1. AlHTe (space group C2/m, #12): r2SCAN+rVV10 net spin moment 0.00 μB per atom
2. La4Sb3As (space group Pm-3m, #221): r2SCAN+rVV10 net spin moment 0.00 μB per atom
3. Co3Cu4 (space group I4/mmm, #139): DFT (r2SCAN) (remark: the magnetic order is undecided) net spin moment 0.00 μB per atom
4. TiVI6 (space group P4_2/m, #84): r2SCAN+U+rVV10 net spin moment 0.00 μB per atom